DFT results

Calculations on Zn3CdS4 (space group P-43m) with DFT (PBEsol) yield an enthalpy of formation of -0.8 eV per atom.
Calculations on AlB2N3 (space group Cmc21) with DFT-LDA (remark: doubtful: it includes the strain energy of another functional's geometry) yield an enthalpy of formation of -1.7 eV per atom.
With DFT (PBE), we obtain for Co6PdPtSi8 (space group R3) (remark: doubtful: it includes the strain energy of another functional's geometry) an enthalpy of formation of -0.5 eV per atom.
Calculations on In3AlN4 (space group Pm) with PET-MAD-S 1.6 (machine-learned potential) yield an enthalpy of formation of -0.4 eV per atom.
Calculations on TaNbC2 (space group P-6m2) with DFT (PBE) yield an enthalpy of formation of -0.2 eV per atom.
With MACE-MPA-0 (machine-learned potential), we obtain for Mn2IrGe (space group F-43m) an enthalpy of formation of -0.2 eV per atom.
Calculations on Mg2CdIn2SiO8 (space group Cm) with DFT (PBE) yield an enthalpy of formation of -2.0 eV per atom.
Calculations on Fe2CoCu (space group Pmmm) with RPBE (remark: doubtful: it includes the strain energy of another functional's geometry) yield an enthalpy of formation of 0.2 eV per atom.